| Compound | Space group | Case | Method | Remark | Result |
|---|---|---|---|---|---|
| Sc3AlIn2F14 | Imm2 | - | N12-SX | - | computed smallest direct gap 4.696 eV; median energy of the optical transitions 10.04 eV |
| YScGaN3 | Imm2 | at 5 GPa | LDA (VWN) | - | computed smallest direct gap 1.467 eV |
| tetragonal lead titanium oxide | P4mm, No. 99 | +2.25% [110]/[001] shear strain | GGA-PBEsol | doubtful: it relaxed to a cell whose proportions differ from the given one's by over 8% | computed smallest direct gap 2.376 eV |
| Li<sub>4</sub>Sr<sub>4</sub>Bi<sub>3</sub>Sb | I4mm, No. 107 | uniaxial [100] strain of +0.75% | HSE | - | computed smallest direct gap 1.199 eV; hole mass (harmonic mean over directions) 0.211 m_e; energy relative to the unstrained cell 0.292 meV/atom; uniaxial stress, positive in tension 0.429 GPa |